Relaxed structures from a DFT study of the reaction O-H* + WF6 → O-WF5* + HF (first ligand exchange) on 4H-SiC(0001), with one OH on each top Si atom

They can include metastable forms and reference structures, such as a clean host or a free molecule. Learned potentials proposed many of the starting structures, and made any amorphous part.

A slab (C48F5H23O12Si48W), relaxed in r2SCAN+rVV10 with the first 36 atoms held:
137
Lattice="10.6518 0 0 -5.3259 9.2248 0 0 0 27.5" pbc="T T F"
H 0 0 6
H 5.326 0 6
H 2.663 1.538 6
H 7.989 1.538 6
H 0 3.075 6
H 5.326 3.075 6
H -2.663 4.613 6
H 2.663 4.613 6
H 0 6.15 6
H 5.326 6.15 6
H -2.663 7.688 6
H 2.663 7.688 6
C 0 0 7.098
C 5.326 0 7.098
C 2.663 1.537 7.098
C 7.989 1.537 7.098
C 0 3.075 7.098
C 5.326 3.075 7.098
C -2.663 4.612 7.098
C 2.663 4.612 7.098
C 0 6.15 7.098
C 5.326 6.15 7.098
C -2.663 7.687 7.098
C 2.663 7.687 7.098
Si 3.551 0 7.729
Si 8.876 0 7.729
Si 0.888 1.537 7.729
Si 6.214 1.537 7.729
Si -1.775 3.075 7.729
Si 3.551 3.075 7.729
Si 0.888 4.612 7.729
Si 6.214 4.612 7.729
Si -1.775 6.15 7.729
Si 3.551 6.15 7.729
Si -4.438 7.687 7.729
Si 0.888 7.687 7.729
C 8.879 -0.001 9.618
C 0.887 1.538 9.619
C 6.216 1.538 9.615
C -1.775 3.076 9.617
C 3.55 3.072 9.616
C 0.887 4.611 9.617
C 6.214 4.615 9.616
C 3.552 6.148 9.616
C -1.777 6.152 9.617
C -4.439 7.689 9.62
C 0.89 7.686 9.615
C -1.776 9.223 9.616
Si 5.327 0 10.24
Si 2.662 1.534 10.248
Si 7.992 1.537 10.247
Si -0.001 3.075 10.249
Si 5.327 3.077 10.241
Si -2.663 4.614 10.246
Si 2.663 4.609 10.243
Si -0.001 6.15 10.243
Si 5.326 6.152 10.249
Si 2.666 7.685 10.245
Si 0.001 0.002 10.252
Si -2.665 7.689 10.251
C 0.002 0.005 12.142
C 5.328 0.001 12.116
C 2.662 1.531 12.134
C 7.993 1.535 12.13
C -0.001 3.075 12.137
C 5.327 3.08 12.118
C -2.662 4.613 12.128
C 2.663 4.606 12.122
C -0.002 6.152 12.123
C 5.326 6.156 12.135
C -2.667 7.688 12.139
C 2.668 7.682 12.127
Si 4.446 1.541 12.749
Si -0.887 1.539 12.78
Si 1.777 3.07 12.764
Si 7.102 3.073 12.756
Si -0.888 4.618 12.765
Si 4.437 4.616 12.759
Si 1.774 6.142 12.753
Si 7.101 6.145 12.773
Si -0.886 7.692 12.759
Si 4.44 7.695 12.773
Si -3.553 9.222 12.786
Si 1.774 9.219 12.754
C 4.457 1.548 14.624
C 7.107 3.066 14.636
C 4.44 4.623 14.648
C 1.777 6.131 14.633
C -0.882 7.7 14.644
C 1.778 9.207 14.633
C -0.885 1.546 14.693
C 1.782 3.063 14.654
C -0.882 4.624 14.657
C 7.105 6.136 14.667
C 4.443 7.703 14.677
C -3.55 9.219 14.708
Si 5.34 0.015 15.249
Si 2.657 7.667 15.249
Si -0.004 0.012 15.299
Si 2.704 1.542 15.259
Si 7.975 1.52 15.266
Si 0.017 3.096 15.27
Si 5.343 3.088 15.251
Si 2.674 4.602 15.258
Si 8.001 4.589 15.271
Si 0.014 6.167 15.257
Si 5.334 6.154 15.271
Si -2.64 7.662 15.28
O 5.447 0.081 16.894
O 2.977 1.546 16.874
O 7.998 1.477 16.896
O 0.171 3.136 16.913
O 5.472 3.156 16.894
O -2.538 4.509 16.913
O 2.783 4.564 16.906
O 0.136 6.232 16.902
O 5.424 6.212 16.915
O -2.466 7.588 16.914
O 2.733 7.582 16.88
O -0.01 0.052 17.018
H 4.649 0.446 17.308
H 7.19 1.121 17.297
H 4.649 3.404 17.339
H 7.327 4.134 17.337
H 1.951 4.336 17.346
H -0.662 6.583 17.328
H 1.92 7.277 17.31
H -0.641 3.366 17.39
H 4.57 6.343 17.353
H -3.207 7.24 17.431
H 2.268 1.605 17.529
W -0.042 0.124 18.862
F 1.454 1.255 18.944
F 9.566 1.629 19.008
F -4.22 7.89 18.992
F 3.834 8.254 19.092
F 0.073 0.156 20.719

A slab (C48F5H23O12Si48W), relaxed in r2SCAN+rVV10 with the first 36 atoms held:
137
Lattice="10.6518 0 0 -5.3259 9.2248 0 0 0 27.5" pbc="T T F"
H 0 0 6
H 5.326 0 6
H 2.663 1.538 6
H 7.989 1.538 6
H 0 3.075 6
H 5.326 3.075 6
H -2.663 4.613 6
H 2.663 4.613 6
H 0 6.15 6
H 5.326 6.15 6
H -2.663 7.688 6
H 2.663 7.688 6
C 0 0 7.098
C 5.326 0 7.098
C 2.663 1.537 7.098
C 7.989 1.537 7.098
C 0 3.075 7.098
C 5.326 3.075 7.098
C -2.663 4.612 7.098
C 2.663 4.612 7.098
C 0 6.15 7.098
C 5.326 6.15 7.098
C -2.663 7.687 7.098
C 2.663 7.687 7.098
Si 3.551 0 7.729
Si 8.877 0 7.729
Si 0.888 1.537 7.729
Si 6.214 1.537 7.729
Si -1.775 3.075 7.729
Si 3.551 3.075 7.729
Si 0.888 4.612 7.729
Si 6.213 4.612 7.729
Si -1.775 6.15 7.729
Si 3.551 6.15 7.729
Si -4.438 7.687 7.729
Si 0.888 7.687 7.729
C 8.879 -0.001 9.618
C 0.887 1.538 9.619
C 6.216 1.539 9.615
C -1.775 3.076 9.617
C 3.55 3.071 9.616
C 0.887 4.611 9.616
C 6.213 4.615 9.616
C 3.551 6.148 9.616
C -1.777 6.152 9.616
C -4.439 7.689 9.619
C 0.89 7.687 9.614
C -1.776 9.224 9.616
Si 5.327 0 10.239
Si 2.661 1.534 10.249
Si 7.992 1.537 10.246
Si -0.001 3.075 10.249
Si 5.326 3.077 10.241
Si -2.663 4.614 10.245
Si 2.663 4.609 10.243
Si -0.001 6.15 10.242
Si 5.325 6.152 10.249
Si 2.666 7.685 10.244
Si 0.001 0.002 10.251
Si -2.665 7.689 10.25
C 0.002 0.004 12.142
C 5.327 0.002 12.114
C 2.661 1.531 12.136
C 7.994 1.535 12.129
C -0.002 3.075 12.137
C 5.326 3.08 12.119
C -2.662 4.613 12.126
C 2.663 4.606 12.124
C -0.001 6.151 12.121
C 5.325 6.156 12.135
C -2.666 7.688 12.138
C 2.667 7.683 12.127
Si -0.887 1.538 12.779
Si 4.444 1.541 12.751
Si 1.776 3.071 12.766
Si 7.101 3.074 12.755
Si -0.888 4.617 12.765
Si 4.437 4.616 12.761
Si 1.774 6.142 12.753
Si 7.101 6.145 12.771
Si -0.885 7.692 12.755
Si 4.44 7.695 12.773
Si -3.553 9.222 12.786
Si 1.774 9.22 12.752
C 4.453 1.548 14.629
C 7.106 3.067 14.633
C 1.778 6.133 14.634
C -0.878 7.699 14.637
C 1.776 9.21 14.63
C -0.884 1.543 14.692
C 1.78 3.065 14.659
C -0.883 4.624 14.656
C 4.441 4.623 14.65
C 7.105 6.137 14.665
C 4.442 7.701 14.679
C -3.549 9.217 14.708
Si 5.34 0.014 15.248
Si -0.003 0.008 15.3
Si 2.699 1.542 15.264
Si 7.975 1.522 15.26
Si 0.013 3.094 15.273
Si 5.343 3.088 15.252
Si 2.674 4.605 15.259
Si 8 4.59 15.27
Si 0.015 6.166 15.254
Si 5.335 6.155 15.274
Si -2.634 7.66 15.272
Si 2.655 7.672 15.251
O 5.446 0.076 16.893
O 2.953 1.543 16.885
O 8 1.493 16.889
O 0.147 3.127 16.918
O 5.473 3.154 16.895
O -2.539 4.509 16.911
O 2.792 4.577 16.908
O 0.14 6.228 16.9
O 5.435 6.214 16.917
O -2.428 7.575 16.9
O 2.719 7.61 16.884
O 0.001 0.025 17.02
H 4.642 0.419 17.314
H 7.199 1.137 17.301
H 4.65 3.399 17.342
H 7.324 4.136 17.335
H -0.662 6.574 17.324
H 1.902 7.311 17.31
H -0.673 3.362 17.38
H 1.953 4.417 17.363
H 4.585 6.327 17.369
H -3.164 7.259 17.44
H 2.234 1.666 17.52
W -0.011 0.053 18.866
F 1.351 1.34 18.942
F 9.417 1.406 19.049
F -4.03 7.957 18.982
F 4.033 7.981 19.073
F 0.103 0.081 20.722
